Calculated properties

Y6Ni2S (space group P21/c) / r2SCAN / unscreened plasma frequency 1.54 eV / r.m.s. Fermi speed 1.61 ×10⁵ m/s / figure of merit ρ0λ 36.4 ×10⁻¹⁶ Ω m² / minimum plasma frequency 1.48 eV / max. plasma freq. 1.64 eV / ρλ product along the best axis 33.2 ×10⁻¹⁶ Ω m²
CuPd6Sn2 (space group P4_2/mnm, no. 136) / r2SCAN / unscreened plasma frequency 5.26 eV / r.m.s. Fermi speed 6.35 ×10⁵ m/s / figure of merit ρ0λ 12.7 ×10⁻¹⁶ Ω m² / minimum plasma frequency 4.88 eV / max. plasma freq. 5.44 eV / ρλ product along the best axis 12.6 ×10⁻¹⁶ Ω m²
Ge4Ir3Rh (space group Pm, no. 6) / r2SCAN / unscreened plasma frequency 4.76 eV / r.m.s. Fermi speed 5.23 ×10⁵ m/s / figure of merit ρ0λ 12.1 ×10⁻¹⁶ Ω m² / minimum plasma frequency 3.17 eV / max. plasma freq. 6.26 eV / ρλ product along the best axis 7.68 ×10⁻¹⁶ Ω m²
Cu2LaPt (space group R3m, no. 160) / r2SCAN / unscreened plasma frequency 3.93 eV / r.m.s. Fermi speed 5.59 ×10⁵ m/s / figure of merit ρ0λ 18.8 ×10⁻¹⁶ Ω m² / minimum plasma frequency 2.55 eV / max. plasma freq. 4.47 eV / ρλ product along the best axis 15.1 ×10⁻¹⁶ Ω m²
Mn2Nd (space group Ama2, no. 40) / r2SCAN / unscreened plasma frequency 1.76 eV / r.m.s. Fermi speed 2.01 ×10⁵ m/s / figure of merit ρ0λ 34.2 ×10⁻¹⁶ Ω m² / minimum plasma frequency 1.53 eV / max. plasma freq. 2.06 eV / ρλ product along the best axis 26.0 ×10⁻¹⁶ Ω m²
MgRu2Sb (space group Fm-3m, no. 225) / r2SCAN / unscreened plasma frequency 5.71 eV / r.m.s. Fermi speed 7.68 ×10⁵ m/s / figure of merit ρ0λ 12.1 ×10⁻¹⁶ Ω m²
Nb2NiS2Se4 (space group C2/m, no. 12) / r²SCAN+rVV10 / unscreened plasma frequency 2.21 eV / r.m.s. Fermi speed 4.85 ×10⁵ m/s / figure of merit ρ0λ 51.5 ×10⁻¹⁶ Ω m² / minimum plasma frequency 0.35 eV / max. plasma freq. 3.63 eV / ρλ product along the best axis 19.9 ×10⁻¹⁶ Ω m²
As3Cu4La (space group P4/mmm, no. 123) / r2SCAN / unscreened plasma frequency 4.19 eV / r.m.s. Fermi speed 5.88 ×10⁵ m/s / figure of merit ρ0λ 17.2 ×10⁻¹⁶ Ω m² / minimum plasma frequency 3.98 eV / max. plasma freq. 4.58 eV / ρλ product along the best axis 14.8 ×10⁻¹⁶ Ω m²
Au4Mg5Zn (space group P4/mmm, no. 123) / r2SCAN / unscreened plasma frequency 7.84 eV / r.m.s. Fermi speed 12.4 ×10⁵ m/s / figure of merit ρ0λ 10.3 ×10⁻¹⁶ Ω m² / minimum plasma frequency 7.54 eV / max. plasma freq. 7.99 eV / ρλ product along the best axis 9.94 ×10⁻¹⁶ Ω m²
Co3Si (space group Fm-3m) / r2SCAN / unscreened plasma frequency 6.61 eV / r.m.s. Fermi speed 5.00 ×10⁵ m/s / figure of merit ρ0λ 7.64 ×10⁻¹⁶ Ω m² / transport spin polarisation 79 %
Zr2Pd9Ga (space group P4/mmm) / r2SCAN / unscreened plasma frequency 2.96 eV / r.m.s. Fermi speed 5.20 ×10⁵ m/s / figure of merit ρ0λ 31.2 ×10⁻¹⁶ Ω m² / minimum plasma frequency 2.72 eV / max. plasma freq. 3.07 eV / ρλ product along the best axis 28.4 ×10⁻¹⁶ Ω m²
Pt2TaV (space group Cmmm, no. 65) / r2SCAN / unscreened plasma frequency 4.44 eV / r.m.s. Fermi speed 4.74 ×10⁵ m/s / figure of merit ρ0λ 13.2 ×10⁻¹⁶ Ω m² / minimum plasma frequency 4.09 eV / max. plasma freq. 4.65 eV / ρλ product along the best axis 11.9 ×10⁻¹⁶ Ω m²
Sc4ZnGa3 (space group R-3m) / r2SCAN / unscreened plasma frequency 3.47 eV / r.m.s. Fermi speed 4.43 ×10⁵ m/s / figure of merit ρ0λ 20.9 ×10⁻¹⁶ Ω m² / minimum plasma frequency 3.30 eV / max. plasma freq. 3.56 eV / ρλ product along the best axis 19.8 ×10⁻¹⁶ Ω m²
B2Ru5TaY2 (space group P4/mbm, no. 127) / r2SCAN / unscreened plasma frequency 3.63 eV / r.m.s. Fermi speed 3.56 ×10⁵ m/s / figure of merit ρ0λ 15.1 ×10⁻¹⁶ Ω m² / minimum plasma frequency 2.88 eV / max. plasma freq. 4.80 eV / ρλ product along the best axis 9.43 ×10⁻¹⁶ Ω m²
Ti2W (space group I4/mmm, no. 139) / r2SCAN / unscreened plasma frequency 4.94 eV / r.m.s. Fermi speed 3.70 ×10⁵ m/s / figure of merit ρ0λ 7.87 ×10⁻¹⁶ Ω m² / minimum plasma frequency 3.53 eV / max. plasma freq. 5.51 eV / ρλ product along the best axis 6.35 ×10⁻¹⁶ Ω m²
Pd9Au2Bi (space group P4/mmm) / r2SCAN / unscreened plasma frequency 2.99 eV / r.m.s. Fermi speed 2.73 ×10⁵ m/s / figure of merit ρ0λ 18.6 ×10⁻¹⁶ Ω m² / minimum plasma frequency 2.83 eV / max. plasma freq. 3.06 eV / ρλ product along the best axis 17.7 ×10⁻¹⁶ Ω m²
B4CrFe2 (space group Immm, no. 71) / r2SCAN / unscreened plasma frequency 2.86 eV / r.m.s. Fermi speed 2.92 ×10⁵ m/s / figure of merit ρ0λ 19.4 ×10⁻¹⁶ Ω m² / minimum plasma frequency 2.26 eV / max. plasma freq. 3.46 eV / ρλ product along the best axis 13.5 ×10⁻¹⁶ Ω m²
AlGa2Ta (space group I-4m2, no. 119) / r2SCAN / unscreened plasma frequency 2.16 eV / r.m.s. Fermi speed 4.30 ×10⁵ m/s / figure of merit ρ0λ 56.9 ×10⁻¹⁶ Ω m² / minimum plasma frequency 1.88 eV / max. plasma freq. 2.28 eV / ρλ product along the best axis 55.1 ×10⁻¹⁶ Ω m²
CuLaNiSi2 (space group I-4m2, no. 119) / r2SCAN / unscreened plasma frequency 5.20 eV / r.m.s. Fermi speed 6.42 ×10⁵ m/s / figure of merit ρ0λ 12.1 ×10⁻¹⁶ Ω m² / minimum plasma frequency 4.77 eV / max. plasma freq. 5.96 eV / ρλ product along the best axis 9.47 ×10⁻¹⁶ Ω m²
Pt5Ti (space group Cmmm, no. 65) / r2SCAN / unscreened plasma frequency 4.64 eV / r.m.s. Fermi speed 4.02 ×10⁵ m/s / figure of merit ρ0λ 10.4 ×10⁻¹⁶ Ω m² / minimum plasma frequency 3.90 eV / max. plasma freq. 5.04 eV / ρλ product along the best axis 8.90 ×10⁻¹⁶ Ω m²
Ti2ZnZr (space group P4/mmm, no. 123) / r2SCAN / unscreened plasma frequency 2.28 eV / r.m.s. Fermi speed 2.33 ×10⁵ m/s / figure of merit ρ0λ 24.6 ×10⁻¹⁶ Ω m² / minimum plasma frequency 2.25 eV / max. plasma freq. 2.35 eV / ρλ product along the best axis 24.0 ×10⁻¹⁶ Ω m²
AuLaMgPt (space group R3m, no. 160) / r2SCAN / unscreened plasma frequency 4.49 eV / r.m.s. Fermi speed 6.42 ×10⁵ m/s / figure of merit ρ0λ 17.1 ×10⁻¹⁶ Ω m² / minimum plasma frequency 3.44 eV / max. plasma freq. 4.94 eV / ρλ product along the best axis 14.4 ×10⁻¹⁶ Ω m²
GaMg4Sr (space group Cmcm, no. 63) / r2SCAN / unscreened plasma frequency 3.93 eV / r.m.s. Fermi speed 5.41 ×10⁵ m/s / figure of merit ρ0λ 19.1 ×10⁻¹⁶ Ω m² / minimum plasma frequency 3.35 eV / max. plasma freq. 4.63 eV / ρλ product along the best axis 15.6 ×10⁻¹⁶ Ω m²
Ca2Ga4Ir3Mg (space group P-4m2, no. 115) / r2SCAN / unscreened plasma frequency 3.95 eV / r.m.s. Fermi speed 5.07 ×10⁵ m/s / figure of merit ρ0λ 16.5 ×10⁻¹⁶ Ω m² / minimum plasma frequency 2.92 eV / max. plasma freq. 4.37 eV / ρλ product along the best axis 13.7 ×10⁻¹⁶ Ω m²
Ga3Mg2Mn (space group Cmcm, no. 63) / r2SCAN / unscreened plasma frequency 3.71 eV / r.m.s. Fermi speed 5.21 ×10⁵ m/s / figure of merit ρ0λ 20.3 ×10⁻¹⁶ Ω m² / minimum plasma frequency 2.63 eV / max. plasma freq. 4.44 eV / ρλ product along the best axis 14.9 ×10⁻¹⁶ Ω m²
Mg2Sr3Zn (space group P4/mmm, no. 123) / r2SCAN / unscreened plasma frequency 4.23 eV / r.m.s. Fermi speed 5.50 ×10⁵ m/s / figure of merit ρ0λ 16.8 ×10⁻¹⁶ Ω m² / minimum plasma frequency 4.21 eV / max. plasma freq. 4.24 eV / ρλ product along the best axis 16.7 ×10⁻¹⁶ Ω m²
Ti4InSb (space group C2/m) / r2SCAN / unscreened plasma frequency 2.39 eV / r.m.s. Fermi speed 2.18 ×10⁵ m/s / figure of merit ρ0λ 21.4 ×10⁻¹⁶ Ω m² / minimum plasma frequency 1.89 eV / max. plasma freq. 3.03 eV / ρλ product along the best axis 14.9 ×10⁻¹⁶ Ω m²
Ba3LaO9Rh2 (space group P-3m1, no. 164) / r2SCAN / unscreened plasma frequency 1.20 eV / r.m.s. Fermi speed 1.55 ×10⁵ m/s / figure of merit ρ0λ 58.4 ×10⁻¹⁶ Ω m² / minimum plasma frequency 0.96 eV / max. plasma freq. 1.30 eV / ρλ product along the best axis 53.4 ×10⁻¹⁶ Ω m²
Co2Ir2TiZn2Zr (space group P-4m2, no. 115) / r2SCAN / unscreened plasma frequency 2.79 eV / r.m.s. Fermi speed 3.88 ×10⁵ m/s / figure of merit ρ0λ 25.9 ×10⁻¹⁶ Ω m² / minimum plasma frequency 2.20 eV / max. plasma freq. 3.69 eV / ρλ product along the best axis 16.1 ×10⁻¹⁶ Ω m²
MgRuSn (space group I4mm, no. 107) / r2SCAN / unscreened plasma frequency 1.08 eV / r.m.s. Fermi speed 2.86 ×10⁵ m/s / figure of merit ρ0λ 152 ×10⁻¹⁶ Ω m² / minimum plasma frequency 0.95 eV / max. plasma freq. 1.31 eV / ρλ product along the best axis 118 ×10⁻¹⁶ Ω m²
AlCaPdZn (space group R3m, no. 160) / r2SCAN / unscreened plasma frequency 5.92 eV / r.m.s. Fermi speed 7.83 ×10⁵ m/s / figure of merit ρ0λ 11.9 ×10⁻¹⁶ Ω m² / minimum plasma frequency 3.36 eV / max. plasma freq. 6.85 eV / ρλ product along the best axis 9.27 ×10⁻¹⁶ Ω m²
CoFe2 (space group Cmcm, no. 63) / r2SCAN / unscreened plasma frequency 6.40 eV / r.m.s. Fermi speed 7.12 ×10⁵ m/s / figure of merit ρ0λ 11.0 ×10⁻¹⁶ Ω m² / minimum plasma frequency 6.25 eV / max. plasma freq. 6.51 eV / ρλ product along the best axis 10.8 ×10⁻¹⁶ Ω m²